With vdW-DF-cx, we obtain for CsNaSe (P$\bar{6}$m2, #187) (remark: without LO-TO splitting) a highest zone-center phonon frequency of 216 cm-1.